Simulation summary

When a defect-free freestanding 1H-WS2 monolayer with one H atom on it is calculated with r2SCAN+rVV10 (remark: r2SCAN+rVV10 missed the one such barrier measured; bonds of the sheet break open), the transition-state energy E_TS for penetration (isolated-atom reference) is 0.54 eV and the permeation transition-state energy relative to ½ H2 is 2.87 eV.

We ran RPBE on r2SCAN+rVV10 geometries on isolated Re atom on substrate-free 1H-MoSe2 single layer with two side-by-side through-thickness Se divacancies (remark: the same calculation in r2SCAN+rVV10 missed its lab check; the saddle is unconfirmed) and found that its relative energy of the permeation transition state (reference: isolated atom) is -4.38 eV and its energy relative to an adatom on the pristine sheet at the transition state for passing through is -3.81 eV.

When Ta on free-standing pristine 1L 1H-WSe2 under +2% biaxial strain (tensile) is calculated with HSE06+rVV10 on r2SCAN+rVV10 geometries (remark: the same calculation in r2SCAN+rVV10 missed its lab check; the top is a crossing of two electronic states), the relative energy of the permeation transition state (reference: isolated atom) is -1.71 eV.

When one Cl atom on free-standing monolayer h-BN with a six-atom hole (one ring) is calculated with r2SCAN+rVV10 (remark: not checked against measurements; roughly relaxed, and needn't be a minimum or a saddle), the energy at the narrowest point of the widest pore, relative to the free atom is -2.07 eV.

When Ti on free-standing pristine 1L 1H-WSe2 under +4% biaxial strain (tensile) is calculated with rev-vdW-DF2 on r2SCAN+rVV10 geometries (remark: the same calculation in r2SCAN+rVV10 missed its lab check; may not be converged), the relative energy of the permeation transition state (reference: isolated atom) is -2.05 eV.

We ran HSE06+rVV10 on r2SCAN+rVV10 geometries on one Hf atom on free-standing monolayer 1H-MoS2 with Re in place of one Mo (remark: the same calculation in r2SCAN+rVV10 missed its lab check) and found that its relative energy of the permeation transition state (reference: isolated atom) is -2.78 eV and its energy relative to an adatom on the pristine sheet at the transition state for passing through is -0.15 eV.

We ran RPBE on r2SCAN+rVV10 geometries on Ti on free-standing pristine 1L 1H-MoS2 under +6% biaxial strain (tensile) (remark: the same calculation in r2SCAN+rVV10 missed its lab check; may not be converged; the highest hop lies on one face, not in the crossing) and found that its relative energy of the permeation transition state (reference: isolated atom) is -2.63 eV.

We ran RPBE-D3(0) on r2SCAN+rVV10 geometries on a single P atom on a freestanding 1H-WS2 monolayer with one S vacancy in the top surface (remark: r2SCAN+rVV10 missed the one such barrier measured; bonds of the sheet break open; new bonds form within the sheet; a lower path may be missing; partly strain, at r2SCAN+rVV10's lattice constant) and found that its transition-state energy E_TS for penetration (isolated-atom reference) is 2.27 eV and its transition-state energy for passing through, relative to an adatom on the pristine sheet is 2.98 eV.

We ran rev-vdW-DF2 on r2SCAN+rVV10 geometries on one S atom on free-standing monolayer 1H-WS2 with two S vacancies, one in each face and as close as they can be (remark: r2SCAN+rVV10 missed the one such barrier measured; bonds of the sheet break open; changing places with one of the sheet's atoms may be far easier; partly strain, at r2SCAN+rVV10's lattice constant) and found that its transition-state energy E_TS for penetration (isolated-atom reference) is -2.48 eV and its transition-state energy for passing through, relative to an adatom on the pristine sheet is -0.50 eV.

When a single C atom on free-standing graphene with a six-atom, one-ring hole whose 6 edge atoms are each terminated by one H is calculated with RPBE-D3(0) on r2SCAN+rVV10 geometries (remark: r2SCAN+rVV10 missed the one such barrier measured; changing places with one of the sheet's atoms may be far easier; partly strain, at r2SCAN+rVV10's lattice constant), the transition-state energy E_TS for penetration (isolated-atom reference) is -2.07 eV and the transition-state energy for passing through, relative to an adatom on the pristine sheet is -0.94 eV.

We ran r2SCAN+rVV10 on one Re atom on unsupported 1T-PtSe2 monolayer with one missing Pt atom (remark: this method missed its lab check; the top is a crossing of two electronic states) and found that its relative energy of the permeation transition state (reference: isolated atom) is -3.14 eV and its energy relative to bulk Re at the transition state for passing through is 4.82 eV.

When one F atom on free-standing monolayer h-BN with a six-atom hole (one ring) is calculated with HSE06-D3(BJ) on r2SCAN+rVV10 geometries (remark: r2SCAN+rVV10 missed the one such barrier measured; the top is no saddle, but the path's highest minimum; partly strain, at r2SCAN+rVV10's lattice constant), the transition-state energy E_TS for penetration (isolated-atom reference) is -5.17 eV, the permeation transition-state energy relative to ½ F2 is -4.41 eV and the transition-state energy for passing through, relative to an adatom on the pristine sheet is -4.08 eV.

When Ca adatom on free-standing graphene with a F-passivated six-atom pore (one ring missing), one F on each of the 6 rim atoms is calculated with r2SCAN+rVV10 (remark: this method missed its lab check), the relative energy of the permeation transition state (reference: isolated atom) is -2.26 eV, the energy relative to bulk Ca at the transition state for passing through is -0.02 eV and the energy relative to an adatom on the pristine sheet at the transition state for passing through is -1.07 eV.

We ran HSE06+rVV10 on r2SCAN+rVV10 geometries on one Ga atom on free-standing monolayer 1H-MoTe2 with two Te vacancies, one in each face and as close as they can be (remark: the same calculation in r2SCAN+rVV10 missed its lab check) and found that its relative energy of the permeation transition state (reference: isolated atom) is -2.45 eV and its energy relative to an adatom on the pristine sheet at the transition state for passing through is -0.81 eV.

We ran r2SCAN+rVV10 on one Ta atom on free-standing pristine monolayer 1H-MoS2, at 4% biaxial tension (remark: this method missed its lab check; the highest hop lies on one face, not in the crossing) and found that its relative energy of the permeation transition state (reference: isolated atom) is -2.77 eV and its energy relative to bulk Ta at the transition state for passing through is 5.54 eV.

We ran r2SCAN+rVV10 on an isolated P atom on free-standing 1L h-BN with a hexagonal six-atom pore whose 6 rim atoms are each bonded to one H (remark: not checked against measurements; roughly relaxed, and needn't be a minimum or a saddle) and found that its energy at the narrowest point of the widest pore, relative to the free atom is 1.42 eV.

We ran rev-vdW-DF2 on r2SCAN+rVV10 geometries on isolated Mn atom on substrate-free 1H-MoSe2 single layer with two side-by-side through-thickness Se divacancies (remark: the same calculation in r2SCAN+rVV10 missed its lab check; the path didn't fully converge) and found that its relative energy of the permeation transition state (reference: isolated atom) is -2.96 eV and its energy relative to an adatom on the pristine sheet at the transition state for passing through is -2.35 eV.

We ran RPBE on r2SCAN+rVV10 geometries on one Sc atom on free-standing monolayer GaSe with one Se vacancy in the upper face (remark: the same calculation in r2SCAN+rVV10 missed its lab check; may not be converged) and found that its relative energy of the permeation transition state (reference: isolated atom) is -1.98 eV and its energy relative to an adatom on the pristine sheet at the transition state for passing through is 0.03 eV.

When one Nb atom on free-standing monolayer 1H-MoS2 with Nb in place of one Mo is calculated with r2SCAN+rVV10 (remark: this method missed its lab check), the relative energy of the permeation transition state (reference: isolated atom) is -1.21 eV, the energy relative to bulk Nb at the transition state for passing through is 5.56 eV and the energy relative to an adatom on the pristine sheet at the transition state for passing through is 1.45 eV.